ullmannite-type IrSbSe in #198; r2SCAN+rVV10; density 10.91 g/cm³; cohesive energy 4.92 eV/atom [experiment: density 11.04 g/cm³ (pyrite type, 298 K, ordered, X-ray density)]
orthorhombic Cu2ZnGa in #62, wavelength: 633, thickness: 10; r2SCAN; least plasma energy over polarisations 7.51 eV; ratio of the second-greatest to the greatest of the three principal plasma energies 0.97; reflectance at 633 nm 51 %; plasmonic quality −ε1/ε2 at 633 nm 0.00; lightness L* 82; redness a* -5
cubic Ba2BiInO6 in #225; HSE06; calculated band gap 0.89 eV
monoclinic NbMoTe4 in #8; rev-vdW-DF2; density 7.53 g/cm³; energy above competing phases 16 meV/atom; states at Fermi level 0.60 per eV per atom
trigonal Li3YBi2Se2S4 in #164; G0W0 with spin-orbit coupling; calculated band gap 1.54 eV
hexagonal YRhP in #194; PBEsol, Reuss's bound at 300 K; Reuss bulk modulus at 300 K by PBEsol 122.8 GPa
orthorhombic LiH2AsO4 in #43, compare: mixture; LDA against the same mixture; energy in LDA above the mixture of its competing phases 55 meV per atom
tetragonal KIn4 in #139; r2SCAN; density 5.52 g/cm³; energy above competing phases -43 meV/atom; cohesive energy 2.34 eV/atom; states at Fermi level 0.25 per eV per atom
hexagonal ordered Cs0.5Li0.5NH2 in #180; r2SCAN+rVV10; density 3.09 g/cm³; energy above competing phases -14 meV/atom; cohesive energy 3.21 eV/atom
rhombohedral CsGeF3 in #160; HSE06; calculated band gap 5.02 eV
trigonal GaSiS in #164; r2SCAN+rVV10; volume 21.3 Å³ per atom
tetragonal YRh2B2C in #139; anisotropic Eliashberg theory in PBEsol; superconducting temperature by anisotropic Eliashberg theory 0.3 K
Ca2AuGe in Fm-3m; r2SCAN; volume 23.5 Å³ per atom
KCuSn4Te5 in I-4; r2SCAN; hole mass in the heaviest direction 0.43 mₑ; density-of-states mass of the holes 0.94 mₑ; holes' distance to the next band at their edge 0.52 eV; holes' least distance to the next band, among the states near their edge 0.29 eV; complexity factor of the electrons 15.1
trigonal CdIBr in #156; r2SCAN; electronic permittivity 4.30
hexagonal MgSe in #194, temperature: 300, carriers: holes, doping: 19; r2SCAN; share of polar phonons in the pure crystal's scattering of holes at 300 K 90 %; rate at which polar phonons scatter holes in the pure crystal at 300 K 103.9 per ps; holes' deformation potential 2.5 eV; electronic permittivity, as AMSET was given it 4.6; static permittivity, as AMSET was given it 16.2; polar phonon's effective energy 38 meV
monoclinic Ac2MgSnO6 in #14; r2SCAN; energy of formation -3.07 eV per atom
cubic HfTc2Sb in #225; anisotropic Eliashberg theory in PBEsol; superconducting temperature by anisotropic Eliashberg theory 0.0 K
RbAu in Cmcm; r2SCAN; net moment 0.00 μB per atom
orthorhombic SnBrF in #40; r2SCAN; volume 27.6 Å³ per atom
ZrBeSi in I41md; r2SCAN; density 4.87 g/cm³; states at Fermi level 0.06 per eV per atom [experiment: ZrBeSi (filled NiAs type, P63/mmc): density 4.95 g/cm³ (X-ray diffraction)]
rhombohedral TaB2PO8 in #146; r2SCAN; electronic permittivity 2.37
tetragonal double perovskite Sr2GaSbO6; a calculation of effective masses (r2SCAN on HSE06's structure, without spin-orbit coupling); hole mass in the lightest direction 1.05 mₑ; hole mass in the heaviest direction 2.62 mₑ; holes' distance to the next band at their edge 0.00 eV; electrons' least distance to the next band, among the states near their edge 3.83 eV; holes' least distance to the next band, among the states near their edge 0.00 eV
SrIn2Sn2 in C2/m; r2SCAN; share of sunlight that a flat surface absorbs 32 %; plasmonic quality −ε1/ε2 at 532 nm 0.49; reflectance at 532 nm 66 %; transmittance of daylight through a film 10 nm thick 17 %
trigonal Ba8Pt3As in #164, wavelength: 633, thickness: 200; PBEsol; yellowness b* 10; chroma C* 10; share of sunlight that a flat surface absorbs 60 %; transmittance of daylight through a film 200 nm thick 0.0 %; width of the hyperbolic range of photon energy 0.00 eV; contrast of the reflectance between polarisations at 633 nm 15 points
orthorhombic Lu2ZrSb2 in #62; r2SCAN+rVV10; density 8.88 g/cm³; energy above competing phases 130 meV/atom; cohesive energy 5.03 eV/atom; states at Fermi level 0.66 per eV per atom
monoclinic ZrTe3 in #11; r2SCAN+rVV10; density 6.67 g/cm³; energy above competing phases -16 meV/atom; cohesive energy 4.20 eV/atom; states at Fermi level 0.30 per eV per atom [experiment: density 6970 kg/m³, or 6.97 g/cm³]
trigonal SrSn2P2 in #164; HSE06; energy of formation -0.52 eV per atom
hexagonal ScVNi6 in #194; r2SCAN; root-mean-square Fermi velocity 2.28 10⁵ m/s
rhombohedral Bi2CdSnO6 in #146; HSE06; energy of formation -1.25 eV per atom
tetragonal CuAlSn2P4 in #121; an optimally tuned hybrid (PBE-based); tuned share of exact exchange at short range 21.8 %; spread of the Wannier function that it's tuned on 0.84 Å²
cubic Li6NHBr2 in #225; r2SCAN+D4; energy of formation -0.93 eV per atom